Calculated properties

## tetragonal hafnium dihydride
PET-OMAD-S (machine-learned potential) results
elastic constant C44: 37.97 GPa
Poisson's ratio (Hill average): 0.407
longitudinal speed of sound in a polycrystal: 4.077 km/s
transverse speed of sound in a polycrystal: 1.616 km/s
elastic Debye temperature: 267.2 K

## AlGa2InP4 in No. 111
PET-OMAD-S (machine-learned potential) results
elastic constant C44: 50.75 GPa
Poisson's ratio (Hill average): 0.284
Vickers hardness (empirical estimate): 5.791 GPa
longitudinal speed of sound in a polycrystal: 5.692 km/s
transverse speed of sound in a polycrystal: 3.127 km/s
elastic Debye temperature: 373.6 K